Computed values

r2SCANh run on AgFeI4 (space group I-4), Se_I, doped with 25% selenium (remark: not the ground state) finished: total magnetic moment per cell = 4 μB, maximum local spin moment = 3.609 μB
PBEsol+SOC run on scheelite-type CaMoO4 (space group I41/a), P substituting for O, 1 in 16 finished: total magnetic moment per cell = 1 μB, maximum local spin moment = 0.294 μB, maximum on-site orbital magnetic moment (absolute value) = 0.003 μB